Computed values

HSE06 on r2SCAN geometries predicts that an O atom (bonded to 1 In and 2 Ga; 3.71 Å from the defect) at interstitial H (charge -1; as a hydroxyl; nearest metals Zn at 2.5 Å, Ga at 2.5 Å, In at 2.6 Å, In at 2.7 Å and Zn at 3.0 Å) in low-density non-crystalline InGaZnO4 (mass density 5.24 g/cm³) (remark: such values missed their lab check; a learned potential made the glass; metals trap two of the electrons, and in HSE06 such forms are almost never as stable as charge +1; includes a lasting rearrangement of the glass) has a quadrupole coupling C_Q of ¹⁷O of 5.79 MHz. PBEsol ΔSCF on r2SCAN+rVV10 geometries gives a C atom (bonded to 3 H and Si; C-Si 1.84 Å) of intact adsorbed SiMe2(NMe2)2 on dried amorphous SiO2, with strained, exposed Si and 1.4 free OH per nm² (coverage 0.69 per nm²) (remark: not checked against measurements; one small patch, and a learned potential made the glass; the surface is metastable, as it has a lower form) a core-level C 1s binding-energy shift (relative to C bonded to 3 H and Si in gaseous SiMe2(NMe2)2) of 0.60 eV.